| Compound | Space group | System | Theory | Result |
|---|---|---|---|---|
| O3-NaTiO$_2$ | - | - | r2SCAN meta-GGA | calculated density 4.03 g/cm3; E$_{hull}$ (compound itself excluded from the hull) -5 meV per atom; cohesive energy 5.56 eV atom⁻¹; density of states at the Fermi energy 0.29 per eV per atom |
| Ba6PuO8 | Fm-3m | - | r2SCAN meta-GGA | calculated density 6.15 g/cm3; cohesive energy 5.47 eV atom⁻¹ |
| NiRhF$_6$ | R$\bar{3}$ | - | r²SCAN+U | calculated density 4.81 g/cm3; E$_{hull}$ (compound itself excluded from the hull) -41 meV per atom |
| Ti2V4O9 | P-1 | - | r²SCAN+U | calculated density 4.77 g/cm3; E$_{hull}$ (compound itself excluded from the hull) 31 meV per atom |
| PbTi$_2$O$_6$ | P$\bar{3}$1m | - | r2SCAN meta-GGA | calculated density 6.45 g/cm3; E$_{hull}$ (compound itself excluded from the hull) 19 meV per atom; cohesive energy 5.77 eV atom⁻¹ |
| Li$_2$NiGe$_2$ | Pbam | no spin | r2SCAN meta-GGA | calculated density 4.72 g/cm3; cohesive energy 3.38 eV atom⁻¹; density of states at the Fermi energy 0.438 per eV per atom |
| InGeSe | R$\bar{3}$m | - | r²SCAN+rVV10 | calculated density 5.41 g/cm3; E$_{hull}$ (compound itself excluded from the hull) 6 meV per atom; cohesive energy 3.57 eV atom⁻¹ |
| YMnPb$_2$ | Pbam | - | r2SCAN meta-GGA | calculated density 9.30 g/cm3; E$_{hull}$ (compound itself excluded from the hull) 54 meV per atom; cohesive energy 3.58 eV atom⁻¹; density of states at the Fermi energy 0.42 per eV per atom |
| Ca2H3I | P-3m1 | - | r²SCAN+rVV10 | calculated density 3.54 g/cm3; E$_{hull}$ (compound itself excluded from the hull) 26 meV per atom; cohesive energy 3.12 eV atom⁻¹ |
| CsYTe3O8 | R-3 | - | r²SCAN+rVV10 | calculated density 5.50 g/cm3; E$_{hull}$ (compound itself excluded from the hull) -5 meV per atom; cohesive energy 4.60 eV atom⁻¹ |
| Zr$_2$NiP | P2$_1$/m | - | r2SCAN meta-GGA | calculated density 6.76 g/cm3; E$_{hull}$ (compound itself excluded from the hull) -34 meV per atom; cohesive energy 5.93 eV atom⁻¹; density of states at the Fermi energy 0.59 per eV per atom |
| Ba$_2$CuO$_2$Br | R$\bar{3}$m | - | r²SCAN+rVV10 | calculated density 4.85 g/cm3; E$_{hull}$ (compound itself excluded from the hull) -6 meV per atom; cohesive energy 4.90 eV atom⁻¹ |
| CaCu$_3$Sn$_4$O$_{12}$ | Im$\bar{3}$ | - | r²SCAN+U | calculated density 6.62 g/cm3; E$_{hull}$ (compound itself excluded from the hull) 21 meV per atom |
| Al5Sb3Te3 | Pmm2 | - | r²SCAN+rVV10 | calculated density 4.36 g/cm3; E$_{hull}$ (compound itself excluded from the hull) 7 meV per atom; cohesive energy 3.51 eV atom⁻¹ |
| L12 NiPt3 | Pm-3m | - | r2SCAN meta-GGA | calculated density 18.73 g/cm3; E$_{hull}$ (compound itself excluded from the hull) 13 meV per atom; cohesive energy 5.51 eV atom⁻¹; density of states at the Fermi energy 1.30 per eV per atom |
| Ba$_4$Ga$_2$O$_7$ | P2$_1$/c | - | r²SCAN+rVV10 | calculated density 5.98 g/cm3; E$_{hull}$ (compound itself excluded from the hull) -52 meV per atom; cohesive energy 5.41 eV atom⁻¹ |
| MgTiN$_2$ | I4$_1$/amd | - | r2SCAN meta-GGA | calculated density 4.29 g/cm3; E$_{hull}$ (compound itself excluded from the hull) 38 meV per atom; cohesive energy 5.52 eV atom⁻¹ |
| MoAlGe | P3$_2$12 | - | r2SCAN meta-GGA | calculated density 7.26 g/cm3; E$_{hull}$ (compound itself excluded from the hull) -12 meV per atom; cohesive energy 4.63 eV atom⁻¹; density of states at the Fermi energy 0.65 per eV per atom |
| MnNi4 | Cmmm | - | r2SCAN meta-GGA | calculated density 8.71 g/cm3; E$_{hull}$ (compound itself excluded from the hull) 2 meV per atom; cohesive energy 4.53 eV atom⁻¹; density of states at the Fermi energy 0.56 per eV per atom |
| MnNi$_3$ | I4/mmm | - | r2SCAN meta-GGA | calculated density 8.56 g/cm3; E$_{hull}$ (compound itself excluded from the hull) 29 meV per atom; cohesive energy 4.47 eV atom⁻¹; density of states at the Fermi energy 0.62 per eV per atom |
| MoFeSi | Pnma | - | r2SCAN meta-GGA | calculated density 7.63 g/cm3; E$_{hull}$ (compound itself excluded from the hull) 31 meV per atom; cohesive energy 5.29 eV atom⁻¹; density of states at the Fermi energy 0.52 per eV per atom |
| Ta$_3$V$_7$Si$_6$ | P$\bar{6}$2m | - | r2SCAN meta-GGA | calculated density 7.97 g/cm3; E$_{hull}$ (compound itself excluded from the hull) 21 meV per atom; cohesive energy 5.91 eV atom⁻¹; density of states at the Fermi energy 0.54 per eV per atom |
| Ca$_3$SnSe$_4$ | P4/mmm | - | r²SCAN+rVV10 | calculated density 4.40 g/cm3; E$_{hull}$ (compound itself excluded from the hull) 21 meV per atom; cohesive energy 4.46 eV atom⁻¹ |
| MgPtO$_3$ | R3c | - | r2SCAN meta-GGA | calculated density 8.46 g/cm3; E$_{hull}$ (compound itself excluded from the hull) 21 meV per atom; cohesive energy 4.76 eV atom⁻¹ |